DFT results

Al-site W at the symmetric tilt grain boundary with (112) boundary plane and [11̄0] tilt axis in θ-CuAl₂, one solute per 0.83 nm² of boundary area
functional: RPBE
remark: not checked against measurements; the fracture surfaces are metastable
Rice-Wang change in work of separation per solute atom, solute left in its as-cleaved position (negative if embrittling): 1.37 eV

ruthenium at the coincidence interface joining the (111) face of copper to the tantalum-terminated (0001) face of trigonal Ta₂N, areal solute density 1/0.72 nm⁻², commensurate 13:9 surface cells, θ = 13.9°, ε(Ta₂N) = -1.2%, -1.2%
functional: r2SCAN
remark: this method missed its lab check; an idealized interface, with no sites tried inside the Ta2N; the conductor would break within itself first
Rice-Wang ΔW_sep per solute, solute retained on the cleaved Cu surface (< 0 embrittling): 0.90 eV
solute-induced change in work of separation, with the solute on the Cu side after fracture: 0.20 J m⁻²

S-doped Σ17(410)[001] symmetric tilt grain boundary in fcc Cu, one solute per 0.79 nm² of boundary area
functional: PBEsol
remark: only its sign in r2SCAN was checked against measurements
Rice-Wang change in work of separation per solute atom, solute left in its as-cleaved position (negative if embrittling): -1.53 eV

B at the Ir/α-Al₂O₃ coincidence phase boundary, (111) plane of Ir against the Al-terminated (0001) plane of α-Al₂O₃, areal solute density 1/0.77 nm⁻², commensurate 3:1 surface cells, θ = 30°, ε(Al₂O₃) = -1.1%, -1.1%
functional: RPBE
remark: the same calculation in r2SCAN missed its lab check; an idealized interface, with no sites tried inside the Al2O3; the cell's two interfaces act on each other across the thin layer
Rice-Wang ΔW_sep per solute, solute retained on the cleaved Ir surface (< 0 embrittling): 0.28 eV

Cl substituting for Si at the (211) twin boundary in C11b WSi₂, one solute per 0.85 nm² of boundary area
functional: PBEsol
remark: not checked against measurements
solute-induced change in the work of separation per solute atom in the Rice-Wang model, lowest-energy site on either fracture surface (negative = embrittling): -3.26 eV

Sc at the Σ7 symmetric tilt grain boundary with [0001] tilt axis and (213̄0) boundary plane in hcp Ru, one solute per 0.61 nm² of boundary area
functional: r2SCAN
remark: only its sign was checked against measurements; the host has moments that may be an artifact
solute-induced change in the work of separation per solute atom in the Rice-Wang model, lowest-energy site on either fracture surface (negative = embrittling): -0.17 eV
ΔW_sep (solute at its lowest-energy fracture-surface site): -0.04 J m⁻²

Ti_Si at the CoSi₂(111) (Si-terminated)/TaN(0001) (WC-type, Ta-terminated) coincidence interface, areal solute density 1/0.86 nm⁻², commensurate 7:12 surface cells, θ = 10.9°, ε(TaN) = -2.2%, -2.2%
functional: PBEsol
remark: the same calculation in r2SCAN missed its lab check; an idealized interface, with no sites tried inside the TaN; the conductor would break within itself first
Rice-Wang change in cleavage work per impurity atom (negative when embrittling), impurity left on the CoSi₂ side of the cleaved interface: 0.32 eV

Cl occupying a Ni site at the coincidence-site-lattice Σ5 (210)[001] symmetric tilt boundary in fluorite NiSi₂, one solute per 1.30 nm² of boundary area
functional: PBEsol
remark: not checked against measurements; a lower, rearranged form isn't counted; the cut leaves faces that lie above the crystal's plain ones
solute-induced change in the work of separation per solute atom in the Rice-Wang model, lowest-energy site on either fracture surface (negative = embrittling): -2.88 eV

interstitial F at the coincidence interface of tetragonal MoSi2(110) with Ta-terminated WC-type TaN(0001), one solute atom per 0.71 nm², matched at 4:9 surface cells, rotated by 0.1°, TaN strained by 2.8% and 2.5%
functional: RPBE
remark: the same calculation in r2SCAN missed its lab check; an idealized interface, with no sites tried inside the TaN; the conductor would break within itself first
Rice-Wang change in cleavage work per impurity atom (negative when embrittling), impurity left on the MoSi₂ side of the cleaved interface: -2.62 eV

Ru at the Σ13 (431)[1̄11] STGB in bcc Mo, one solute per 1.01 nm² of boundary area
functional: r2SCAN
remark: only its sign was checked against measurements
solute-induced change in the work of separation per solute atom in the Rice-Wang model, lowest-energy site on either fracture surface (negative = embrittling): 0.04 eV
ΔW_sep (solute at its lowest-energy fracture-surface site): 0.01 J m⁻²

Th segregant at the Ta-terminated Ir(111)/WC-type TaN(0001) coincidence interface, areal solute density 1/1.02 nm⁻², commensurate 16:13 surface cells, θ = 13.9°, ε(TaN) = 2.7%, 2.7%
functional: r2SCAN
remark: this method missed its lab check; an idealized interface, with no sites tried inside the TaN; the host has moments that may be an artifact; the conductor would break within itself first
Rice-Wang ΔW_sep per solute, solute retained on the cleaved Ir surface (< 0 embrittling): -3.79 eV
solute-induced change in work of separation, with the solute on the Ir side after fracture: -0.59 J m⁻²

O at the Ir(111)‖3C-SiC(111) coincidence interface, SiC being Si-terminated, areal solute density 1/0.77 nm⁻², commensurate 4:3 surface cells, θ = 30°, ε(SiC) = 1.9%, 1.9%
functional: PBEsol
remark: the same calculation in r2SCAN missed its lab check; an idealized interface, with no sites tried inside the SiC; the conductor would break within itself first; includes a transfer of charge that parted faces wouldn't have
Rice-Wang change in cleavage work per impurity atom (negative when embrittling), impurity left on the SiC side of the cleaved interface: -3.40 eV

Ni at the Σ9 (221)[1-10] symmetric tilt grain boundary in fcc Rh, one solute atom per 0.87 nm²
functional: RPBE
remark: only its sign in r2SCAN was checked against measurements
solute-induced change in the work of separation per solute atom in the Rice-Wang model, lowest-energy site on either fracture surface (negative = embrittling): -0.14 eV

Si segregated at the Σ9 (114)[11̄0] symmetric tilt grain boundary in bcc W, one solute per 0.85 nm² of boundary area
functional: r2SCAN
remark: only its sign was checked against measurements
solute-induced change in the work of separation per solute atom in the Rice-Wang model, lowest-energy site on either fracture surface (negative = embrittling): -1.15 eV
ΔW_sep (solute at its lowest-energy fracture-surface site): -0.22 J m⁻²

interfacial Al at coincident Mo(110)/TiN(001), areal solute density 1/0.84 nm⁻², commensurate 12:10 surface cells, θ = 26.2°, ε(TiN) = -1.9%, -4.1%
functional: r2SCAN
remark: this method missed its lab check; an idealized interface, with no sites tried inside the TiN; the fracture surfaces are metastable
Rice-Wang ΔW_sep per solute, solute retained on the cleaved Mo surface (< 0 embrittling): -1.00 eV
solute-induced change in work of separation, with the solute on the Mo side after fracture: -0.19 J m⁻²

nitrogen at the coincidence-lattice interface of rhodium (111) with the oxygen-terminated (0001) face of α-quartz SiO₂, areal solute density 1/0.81 nm⁻², commensurate 13:4 surface cells, θ = 13.9°, ε(SiO₂) = -1.5%, -1.5%
functional: RPBE
remark: the same calculation in r2SCAN missed its lab check; an idealized interface, with no sites tried inside the SiO2; the fracture surfaces are metastable; the bare oxygen-rich face may have a lower form
Rice-Wang ΔW_sep per solute, solute retained on the cleaved Rh surface (< 0 embrittling): -1.25 eV

interfacial H at coincident Ru(0001)/TiN(001), areal solute density 1/1.01 nm⁻², commensurate 16:11 surface cells, θ = 4.3°, ε(TiN) = 3.1%, -0.2%
functional: PBEsol
remark: the same calculation in r2SCAN missed its lab check; an idealized interface, with no sites tried inside the TiN
Rice-Wang change in cleavage work per impurity atom (negative when embrittling), impurity left on the TiN side of the cleaved interface: 0.44 eV

interstitial H at the coincidence interface of Si-terminated CoSi2(111) with bcc Ta(110), one solute atom per 1.22 nm², matched at 5:8 surface cells, rotated by 24.7°, Ta strained by 0.5% and -1.5%
functional: RPBE
remark: the same calculation in r2SCAN missed its lab check; an idealized interface, with no sites tried inside the Ta; the conductor would break within itself first
Rice-Wang change in cleavage work per impurity atom (negative when embrittling), impurity left on the CoSi₂ side of the cleaved interface: -0.13 eV

Cl segregant at the N-terminated Mo(110)/WC-type TaN(0001) coincidence interface, areal solute density 1/1.05 nm⁻², commensurate 15:14 surface cells, θ = 0.4°, ε(TaN) = 1.4%, -0.7%
functional: RPBE
remark: the same calculation in r2SCAN missed its lab check; an idealized interface, with no sites tried inside the TaN; the fracture surfaces are metastable
Rice-Wang change in cleavage work per impurity atom (negative when embrittling), impurity left on the TaN side of the cleaved interface: -5.35 eV

C at the coincidence interface of Cu(111) with N-terminated TiN(111), one solute atom per 0.66 nm², matched at 4:3 surface cells, rotated by 30°, TiN strained by -2.4% and -2.4%
functional: r2SCAN
remark: this method missed its lab check; an idealized interface, with no sites tried inside the TiN
Rice-Wang ΔW_sep per solute, solute retained on the cleaved Cu surface (< 0 embrittling): -0.22 eV
solute-induced change in work of separation, with the solute on the Cu side after fracture: -0.05 J m⁻²

Mg_Co at the Σ11 (113)[11̄0] symmetric tilt grain boundary in CaF2-type CoSi₂, one solute per 0.94 nm² of boundary area
functional: PBEsol
remark: not checked against measurements; the fracture surfaces are metastable
solute-induced change in the work of separation per solute atom in the Rice-Wang model, lowest-energy site on either fracture surface (negative = embrittling): -1.51 eV

S substituting for Mo at the coincidence interface of tetragonal MoSi2(110) with Si-terminated 3C-SiC(111), areal solute density 1/0.71 nm⁻², commensurate 4:9 surface cells, θ = 0.1°, ε(SiC) = -2%, -2.3%
functional: PBEsol
remark: the same calculation in r2SCAN missed its lab check; an idealized interface, with no sites tried inside the SiC; includes a transfer of charge that parted faces wouldn't have
Rice-Wang change in cleavage work per impurity atom (negative when embrittling), impurity left on the SiC side of the cleaved interface: -3.10 eV

interfacial N at coincident Rh(111)/TiN(001), areal solute density 1/1.00 nm⁻², commensurate 16:11 surface cells, θ = 4.3°, ε(TiN) = 2.4%, -0.8%
functional: RPBE
remark: the same calculation in r2SCAN missed its lab check; an idealized interface, with no sites tried inside the TiN
Rice-Wang ΔW_sep per solute, solute retained on the cleaved Rh surface (< 0 embrittling): -1.25 eV

S at the Σ5 (310)[001] symmetric tilt grain boundary in fcc Ag, one solute atom per 1.07 nm²
functional: PBEsol
remark: only its sign in r2SCAN was checked against measurements
solute-induced change in the work of separation per solute atom in the Rice-Wang model, lowest-energy site on either fracture surface (negative = embrittling): -0.92 eV